According to PBEsol+DMFT, AgInTiZn (Cmm2) has a largest local d moment surviving at long times in the paramagnet of 0.429 Bohr magnetons, a largest instantaneous d-shell magnetic moment of 1.736 Bohr magnetons and a QP mass enhancement of 1.358.
At the optB88-vdW level, PbSn3Te4 (Cmmm) shows a cell volume per atom of 34 Å³/atom.
At the vdW-DF3-opt2 level, NaAg2TlCl6 (R3) shows an electron effective mass of 0.44 m0.
According to LDA, As4GaIn3 (Amm2) (remark: doubtful: it includes the strain energy of another functional's geometry) has an E_f of -0.2 eV atom⁻¹.
At the AM05+SOC level, Al2PtW (P4/mmm) shows an E_f of -0.4 eV atom⁻¹.
At the PBEsol level, Ag2Lu2SSe3 (Cm) (at 2 gigapascals) (remark: without LO-TO splitting) shows a maximum zone-center phonon frequency (no LO-TO splitting) of 292 cm^-1.
At the PBEsol level, C4NbTa5 (P4/m) shows a cell volume per atom of 12 Å³/atom.
According to HSE06, InSn (P4/mmm) ([100] axis strained uniaxially by -2%) has a calculated Eg of 0.0 eV. In the lab, unstrained InSn (phase not stated) shows a band gap of 0 eV (a metal, no gap).
At the r²SCAN level, Be4CsP3 (P4/mmm) (+2% strain along [100], no Poisson relaxation) shows a lowest Γ-point phonon frequency excluding acoustic modes (imaginary reported as negative) of 69.65 cm^-1.
According to HSE06, CGe2Pb2Sn (I-4m2) has a calculated Eg of 0.0 eV.
According to r²SCAN, Al2Ga2N3Sb (P3m1) (at 5 gigapascals) has an electronic density of states near the Fermi level (within about 0.2 eV) of 0.133 states/eV per atom.
According to r²SCAN, As4Ga5P (I-4) has a lowest Γ-point phonon frequency excluding acoustic modes (imaginary reported as negative) of 96.93 cm^-1, a lattice thermal conductivity (κxx + κyy + κzz)/3 at room temperature of 34.19 W/m-K, a κL (⊥ c, 300 K) of 34.02 W/m-K, a lattice thermal conductivity κL along c at room temperature of 34.55 W/m-K and a directionally averaged lattice thermal conductivity at room temperature without isotope scattering of 34.78 W/m-K. When GaP0.2As0.8 (alloy, F-43m) is measured, the thermal conductivity is 0.2 W/(cm K) (polycrystal, 273 K, Te-, Se- or Si-doped, n = 2-4e18 cm-3).
According to MS1, Ca2IrCuN2 (Pmmm) (remark: doubtful: it includes the strain energy of another functional's geometry) has an E_f of -0.5 eV atom⁻¹.
At the PET-MAD-S 1.6 (machine-learned potential) level, BaN2Sn (P4/nmm) shows a lowest Γ-point phonon frequency excluding acoustic modes (imaginary reported as negative) of 85.70 cm^-1.
According to r²SCAN, AuBrClINa4 (P2/m) (+1.6% strain along [001], no Poisson relaxation) has a lowest Γ-point phonon frequency excluding acoustic modes (imaginary reported as negative) of 37.59 cm^-1, an average high-frequency dielectric constant of 3.432 and a static refractive index n(0) averaged over directions of 1.853.
According to r²SCAN, frohbergite (FeTe2) (at 4.5 gigapascals) (remark: without LO-TO splitting) has a maximum zone-center phonon frequency (no LO-TO splitting) of 288 cm^-1.
According to PBEsol, Ga7NP6 (I-4m2) has a lowest Γ-point phonon frequency excluding acoustic modes (imaginary reported as negative) of 60.52 cm^-1.
At the PBEsol level, CuAgMnSbS4 (I-4) shows a magnetization M of 0.5 μB/atom.
According to PBEsol+DMFT, AlCuNbNi (P-6m2) has a largest local d moment surviving at long times in the paramagnet of 0.120 Bohr magnetons, a largest instantaneous d-shell magnetic moment of 1.775 Bohr magnetons and a QP mass enhancement of 1.185.
According to HSE06, Ag2GeMgSe4 (I-4) (remark: without LO-TO splitting) has a maximum zone-center phonon frequency (no LO-TO splitting) of 277 cm^-1.
At the TASK level, BeP2Rb4 (R-3m) shows a calculated Eg of 3.2 eV.
According to PET-OMat-S+D3(BJ) (machine-learned potential), Bi2O8SbV (I-4) has a cell volume per atom of 13 Å³/atom.
According to r2SCAN+rVV10, Pb5S2SeTe2 (C2/m) (remark: doubtful: it includes the strain energy of another functional's geometry) has an E_f of -0.6 eV atom⁻¹.
According to HSE06+BSE, F6HfKTl (P312) has a lowest direct exciton binding energy of 1.720 eV, an energy of the first bright exciton of 4.481 eV and an index of refraction n at a wavelength of 589 nm accounting for electron-hole attraction of 1.683.
According to r2SCAN+D4+SOC, Cu2NaPSe4 (I-42m) has an E_f of -0.4 eV atom⁻¹.
At the PBEsol level, MgO7Sn2Zn4 (R3m) shows an E_f of -1.4 eV atom⁻¹.
At the r²SCAN level, Ga3InSb5Ti (R3m) shows a cell volume per atom of 31 Å³/atom.
According to HSE06, Cd2Hg4SeS5 (Cm) (remark: doubtful: it includes the strain energy of another functional's geometry) has a formation energy referenced to the Cmc21 phases of CdHg2S3 and CdHg2Se3 of 4.113 meV per atom.
At the rev-vdW-DF2 level, AlAsGa4P4 (R3m) shows a calculated Eg of 1.3 eV.
At the PBEsol level, AsH4P3Ra4 (R3m) shows a lowest Γ-point phonon frequency excluding acoustic modes (imaginary reported as negative) of 39.75 cm^-1.
According to PBEsol, F8Pb2Sn (C2/m) (remark: doubtful) has a hole effective mass mh* harmonically averaged over directions of 2.045 m0.
At the r2SCAN+rVV10 level, TiS3 (Cmcm) (-0.75% biaxial strain in the (010) plane) shows a strain energy per atom of 1.078 meV per atom and an average in-plane normal stress (+ tensile, − compressive) of -1.241 GPa.